At the r²SCAN level, AuPtSbO₆ in C2/c shows an elastic tensor component C46 of 12.4 GPa.
At the r²SCAN level, the potassium rhodium nitride K₂RhN₂ in P-3m1 shows a visible transmittance T_vis at a film thickness of 10 nm of 47 %.
According to r²SCAN, Ba₇BiB₆O₁₈ in R-3 has a shortest B–O distance of 1.37 Å, a shortest Bi–O distance of 2.28 Å and a shortest Ba–O distance of 2.66 Å.
According to r²SCAN+rVV10, the 189Os Mössbauer spectrum of NaOsH2Cl8 in C2/m has a Mössbauer quadrupole coupling of osmium of -5.20 mm/s, a Vzz at the Os nucleus of -7.31 ×10²¹ V/m² and an EFG asymmetry parameter η at the Os site of 0.50.
At the r²SCAN+rVV10 and r²SCAN level, BaCa5Te6 in C2/m shows a m* (hole polaron) of 0.74 mₑ.
At the r²SCAN+rVV10 level, Ba8PtGa2 in C2/m shows a Vzz at the Pt nucleus of -8.40 ×10²¹ V/m², an EFG asymmetry parameter η at the Pt site of 0.31, a Vzz at the Ga nucleus of 2.30 ×10²¹ V/m², an EFG asymmetry parameter η at the Ga site of 0.45, a size of the Ga NMR quadrupolar coupling CQ of 9.51 MHz and a highest Ga NQR frequency of 4.91 MHz.
According to r²SCAN, the 193Ir Mössbauer spectrum of Mg3Ir2In in Cmmm has a QS(Ir) of 2.01 mm/s, a Vzz at the Ir nucleus of 12.7 ×10²¹ V/m² and an EFG asymmetry parameter η at the Ir site of 0.37.
At the r²SCAN+SOC level, CdZn4S5 in P3m1 shows a S_undoped(900 K) with DOS scattering of -1079 μV K⁻¹.
According to r²SCAN, Y2Ni3AuSn4 in P-4m2 has a Vzz at the Au nucleus of -3.67 ×10²¹ V/m², an EFG asymmetry parameter η at the Au site of 0.00, a size of the Au NMR quadrupolar coupling CQ of 48.6 MHz and a highest Au NQR frequency of 24.3 MHz.
At the r²SCAN level, a film of a-Ti₀.₉Sr₀.₁O₁.₉ on gallium nitride (remark: a learned potential made the glass) shows a dielectric layer mass density of 3.517 g/cm^3 and a high-frequency dielectric constant of the insulator of 4.498.
According to r²SCAN, NaAuS₂O₈ in P2₁/c has a Vzz at the Au nucleus of -8.72 ×10²¹ V/m² and an EFG asymmetry parameter η at the Au site of 0.61.
At the HSE level, zirconium replacing lanthanum in La₂Si₂O₇ glass (remark: this method failed its lab check; a learned potential made the glass) shows a σ of ε(0/-1) − E_VBM over sites of 0.70 eV.
According to r²SCAN, the 197Au Mössbauer spectrum of Au2GeBi in Pmmn has a QS(Au) of -1.51 mm/s, a Vzz at the Au nucleus of -13.9 ×10²¹ V/m² and an EFG asymmetry parameter η at the Au site of 0.38.
According to r²SCAN, NpN in Fm-3m has an electron occupation of the 6d subshell per neptunium atom of 1.7, a centre of gravity of the occupied Np 6d states with respect to the Fermi energy of -3.05 eV, an electron occupation of the 5f subshell per neptunium atom of 3.9, a centre of gravity of the occupied Np 5f states with respect to the Fermi energy of -0.90 eV, an electron occupation of the 2p subshell per nitrogen atom of 3.8 and a centre of gravity of the occupied N 2p states with respect to the Fermi energy of -3.49 eV.
At the r²SCAN level, Ti₂PdPt intermetallic in P4/mmm shows a Vzz at the Pt nucleus of -4.55 ×10²¹ V/m² and an EFG asymmetry parameter η at the Pt site of 0.00.
According to HSE, fluorine replacing oxygen paired with fluorine replacing oxygen in ZrSiO₄ in I4₁/amd (remark: F_O–F_O(0) is lower with its parts further apart; the host may rearrange around F_O–F_O(0); the host may rearrange around F_O–F_O(-1)) has a charge-state transition level (0/1-) referenced to the VBM of 5.84 eV and a charge-state transition level (0/1-) under the CBM of 0.62 eV.
According to HSE06+SOC, Ge₃TeSe₂ in P2₁/m has a Seebeck coefficient α without doping (second most conductive axis, T = 900 K) of -114 μV K⁻¹.
At the HSE06+SOC level, hole carriers in X2-Lu₂SiO₅ shows a maximum S²σ/τ at 900 K of 17 ×10¹⁰ W/(m K² s).
According to r²SCAN+rVV10, a neutral antimony-site vacancy in lanthanum gold antimonide LaAuSb in P6₃/mmc (Sb-rich) has a defect formation energy (no ionic relaxation) of 3.38 eV.
At the r²SCAN level, the platinum gallium boride Pt₃GaB in R32 shows a Vzz at the B nucleus of -0.15 ×10²¹ V/m², a size of the B NMR quadrupolar coupling CQ of 0.149 MHz and a highest B NQR frequency of 0.075 MHz.
At the r²SCAN+rVV10 with HSE06 band edges level, tetragonal niobium phosphide (103) on a eulytite-type bismuth germanate (110) substrate (remark: this method failed a lab check: a barrier's change between two metals on one substrate) shows an n-SBH of 1.65 eV.
At the r²SCAN with HSE06 band edges level, V on Ge's site in KGeO(PO4) in Pna21 (site 4a at 0.13 0.5 0.56, in the growth that favours it most) (remark: further charges may be stable) shows a formation energy with the Fermi level at midgap of -0.02 eV.
According to r²SCAN, the silver iridium fluoride AgIrF₅ in C2/c has an EFG asymmetry parameter η at the Ag site of 0.46, a Vzz at the Ir nucleus of -20.1 ×10²¹ V/m², an EFG asymmetry parameter η at the Ir site of 0.35, a size of the Ir NMR quadrupolar coupling CQ of 397 MHz and a highest Ir NQR frequency of 202 MHz.
At the r²SCAN+rVV10 level, AuTa2Se6 in C2/m shows a Vzz at the Au nucleus of 15.0 ×10²¹ V/m², an EFG asymmetry parameter η at the Au site of 0.21, a size of the Au NMR quadrupolar coupling CQ of 198 MHz and a highest Au NQR frequency of 99.6 MHz.
According to r²SCAN, Ca3Al2 in P42/mnm has a density of states at the Fermi level of 0.53 per eV per atom and a band value of the electronic specific heat coefficient of 6.30 mJ/(mol K²). Experiment gives Ca3Al2 (amorphous) a Sommerfeld coefficient of 2.01 ×10⁻⁴ k_B/K per atom (low-temperature specific heat).
At the r²SCAN+SOC level, MnFeSn₄ intermetallic in I4/mcm shows an orbital magnetic moment of manganese with spins along [110] of 0.032 μ_B, an orbital magnetic moment of iron with spins along [110] of 0.076 μ_B, an orbital magnetic moment of manganese with spins along [1 −1 0] of 0.032 μ_B and an orbital magnetic moment of iron with spins along [1 −1 0] of 0.074 μ_B.
At the HSE06+SOC level, the mercury zinc oxide HgZn₃O₄ in Pmn2₁ shows an intrinsic carrier density at 600 K of 2.9e+14 per cm³.
According to HSE, the barium lanthanum iridium oxide Ba₃LaIr₂O₉ in P6₃/mmc has a computed Eg of 0.7 eV.
According to HSE06+SOC, Sb2SiTe4 in R-3m has a S (undoped, 600 K) of 56 μV K⁻¹.
At the r²SCAN shifted to the HSE06 gap level, the silver copper magnesium fluoride AgCuMgF₆ in P-31c shows an α_direct at λ = 589 nm of 0.00 per μm and an ideal solar conversion efficiency of a 0.5 micron thick PV cell without phonon-assisted absorption of 25.6 %.
At the r²SCAN+rVV10 level, IrTe2 in P-3m1 shows a Vzz at the Ir nucleus of 5.45 ×10²¹ V/m², an EFG asymmetry parameter η at the Ir site of 0.00, a size of the Ir NMR quadrupolar coupling CQ of 108 MHz, a highest Ir NQR frequency of 53.8 MHz and a Vzz at the Te nucleus of -1.39 ×10²¹ V/m².
According to r²SCAN+rVV10, the silver gold gallium telluride AgAu₂GaTe₄ in I-42m has a Vzz at the Au nucleus of -2.01 ×10²¹ V/m², an EFG asymmetry parameter η at the Au site of 0.00, a size of the Au NMR quadrupolar coupling CQ of 26.5 MHz and a highest Au NQR frequency of 13.3 MHz.